Computed values

KSbTe2 (R3m, no. 160)
functional: rMGGAC
mh* (harmonic average over directions): 0.771 m_0

C2N4O4S3 (C2/c, no. 15)
functional: HSE06+D3(BJ)
remark: without LO-TO splitting
ω_max(Γ): 1645 cm⁻¹